The reaction Sn(NMe2)4 → Sn(NMe2)3* + NMe2* (dissociative adsorption) on bare α-quartz SiO2(0001), closed by siloxane bridges (periodic surface cell, 1.44 nm²) was studied in ωB97M-V//r²SCAN+rVV10 (remark: r2SCAN+rVV10 missed its lab check on barriers; may be largely strain), where its activation energy from the adsorbed state equals 3.30 eV, its apparent activation energy (TS relative to the separated reactants) equals 2.54 eV and its overall energy barrier (largest rise from any state to a later one) equals 3.30 eV.